DFT results

With PBEsol on HSE06 geometries, we obtain for a Pt(Ge) center in germanium (at the measured lattice, charge +1, spin 1/2, about C3v symmetry, nucleus: Ge with 4 Ge at 2.45 to 2.46 Å, 6.21 Å from the atom with the most spin, mean of 3 alike) (remark: sensitive to the k-mesh) a spin-up minus spin-down electron count in the atom's Voronoi cell of 0.019 electrons.
With DFT-r2SCAN, we obtain for an O atom (bonded to 2 In and 1 Zn; 3.93 Å from the defect) at an O vacancy with one H 2.3 Å away (charge -1; as H on metal; the missing O was bonded to 1 In and 3 Zn; the metals nearest to the vacant site are In at 1.5 Å, Zn at 1.7 Å, Zn at 1.9 Å, Zn at 2.4 Å and Zn at 3.4 Å) in amorphous In-Zn oxide (In:Zn = 1:1) (remark: not checked against measurements; a learned potential made the glass; it may ionize in a larger cell; metals trap two of the electrons, and in HSE06 such forms are almost never as stable as charge +1; without the cell's charged background, about 0.2 eV higher per unit of positive charge; with the core hole its sign may differ) an O 1s XPS binding energy shift (initial-state approximation) referenced to the mean of all O sites in the defect-free film of -0.38 eV and an initial-state contribution to the O 1s binding energy shift, referenced to the same atom with no defect present of 0.15 eV.
With DFT-HSE06, we obtain for an Os(Al) center in alpha-aluminum(III) oxide (charge +3, spin 1, about C1 symmetry, nucleus: O with 1 Os at 1.83 Å and 3 Al at 1.93 to 2.17 Å, 1.83 Å from the atom with the most spin) (remark: the sign means little, as η is near 1) a ¹⁷O quadrupole coupling constant of -2.82 MHz and an asymmetry parameter η of 0.90.
Calculations on Be at the coincidence interface of Cu(111) with β-Si3N4(0001) (substituting on the most compressed Cu site, one solute atom per 0.50 nm², matched at 9:1 surface cells, rotated by 0°, Si3N4 strained by -0.3% and -0.3%) with DFT-r2SCAN (remark: not checked against measurements; an idealized interface, with no sites tried inside the Si3N4) yield a solute binding energy relative to a substitutional site in bulk Cu, negative if bound of 0.04 eV.
Calculations on the surface reaction AlH(CH3)2Cl_ads → Al(CH3)2Cl_ads + H_ads on RuAl(110), Al/Ru termination with r2SCAN+rVV10//rev-vdW-DF2 (remark: this method puts whole depositions too far uphill; the slab's lower magnetic state isn't used) yield a reaction energy for separately adsorbed reactants and products of -0.55 eV.
Calculations on a Zn atom (neighbours O at 1.95, 1.98 and 2.02 Å; H at 1.76 Å; nearest metal Zn at 2.90 Å; 1.76 Å from the defect) at an O vacancy holding two H (charge +2; as one H on metal and a hydroxyl; the missing O was bonded to 4 Zn; nearest metals Zn at 1.9 Å, Zn at 1.9 Å, Zn at 2.1 Å, Zn at 3.2 Å and Zn at 3.4 Å) in amorphous InZnO_x (In/Zn = 1/3) with HSE06 ΔSCF on r2SCAN geometries (remark: not checked against measurements; a learned potential made the glass; without the cell's charged background, about 0.2 eV higher per unit of positive charge) yield a core-electron binding energy shift ΔCEBE of Zn 2p from the Zn mean in the defect-free film of 0.75 eV.
With HSE06 ΔSCF on r2SCAN+rVV10 geometries, we obtain for a C atom (bonded to 3 H and C; one of 8 alike) of intact adsorbed Hf(OiPr)4 on OH-terminated amorphous SiO2 (4.1 OH nm⁻²) (at a coverage of 0.34/nm²) (remark: not checked against measurements; one small patch, and a learned potential made the glass; the surface is metastable, as it has a lower form; at best metastable, as a reacted form is lower) a core-level C 1s binding-energy shift (relative to C bonded to 3 H and C in gaseous Hf(OiPr)4) of -0.21 eV.
Calculations on the etch step *HfF + HF(g) → *HfF-F + H (on 1 O), where F is shared with Hf (HF splitting its H-F bond; once the site has reacted with 1 HF) on bare m-HfO2(001) surface (1.06 nm² surface cell) with r2SCAN+rVV10 (remark: not checked against measurements; the surface is metastable, as it has a lower form) yield an adsorption energy before reaction (negative if bound) of -0.36 eV and a ΔE from the separated reactants to the product of -2.65 eV.